Within DFT-HSE06, the (100) surface of NbTe4 (P4/mcc) (13.0 Å film) is found to have a work function φ of 4.8 eV.
The (110) surface plane of orthorhombic Nb₂CN (Cmc2₁, orthorhombic) (4.1 Å thick film) was studied in DFT-PBEsol, where its work function φ equals 3.0 eV.
Within MS1, the (110) surface plane of tetragonal La₅PSe₄ (I4/mmm, tetragonal) (9.0 Å thick film) is found to have a work function φ of 2.3 eV.
Within DFT-PBEsol, a (100) slab of Au₂Cu₈Si (around 13 Å in thickness, indices relative to the ordered structure's axes, outermost Au exchanged for Li) is found to have a work function φ of 3.1 eV.
Within MS0, the (112̄0) surface plane of hexagonal GaAl₅ (P6̄m2, hexagonal) (4.3 Å thick film) (remark: doubtful) is found to have a work function φ of 4.2 eV.
The (010) surface plane of orthorhombic UReB₄ (Cmmm, orthorhombic) (13.9 Å thick film) was studied in DFT-PBEsol, where its work function φ equals 3.2 eV.
A (112̄0) slab of HgAsP (around 9 Å in thickness, indices relative to the ordered structure's axes, outermost P exchanged for Bi) was studied in DFT-PBEsol, where its work function φ equals 4.1 eV.
The (001) surface of Sc3Au2Ga4 (C2/m) (21.9 Å film) was studied in SG4, where its work function φ equals 4.0 eV.
The (101) surface plane of tetragonal WPd₅Cu₄ (P4/mmm, tetragonal) (11.0 Å thick film) was studied in DFT-PBEsol, where its work function φ equals 4.8 eV.
Within vdW-DF3-opt1, the (11-20) surface of YScPd2Ga2 (P-3m1) (4.4 Å film) is found to have a work function φ of 4.3 eV.
Within optB88-vdW, the (101) surface plane of tetragonal PdAuAl₄ (P4/mmm, tetragonal) (6.9 Å thick film) is found to have a work function φ of 4.5 eV.
A (110) slab of VNi (approx. thickness: 9 Å, orientation: {100} (parent cubic basis), substitution: Pt for outermost Ni) was studied in DFT-PBEsol, where its work function φ equals 4.9 eV.